DFT results

At the HSE06 on r²SCAN geometries level, a Zn atom (with a share of the trapped electrons; neighbours O at 1.95, 1.99 and 2.11 Å; nearest metal Zn at 2.52 Å; 2.46 Å from the defect) at an O vacancy holding one H (charge -1; as H on metal; the missing O was bonded to 1 Ga and 3 Zn; nearest metals Zn at 2.0 Å, Ga at 2.2 Å, Zn at 2.5 Å, Zn at 2.5 Å and Zn at 2.7 Å) in low-density non-crystalline InGaZnO4 (mass density 5.53 g/cm³) (remark: such values missed their lab check; a learned potential made the glass; it may ionize in a larger cell; metals trap two of the electrons, and in HSE06 such forms are almost never as stable as charge +1) shows a C_Q(⁶⁷Zn) of 32.0 MHz and an electric field gradient asymmetry parameter of 0.36.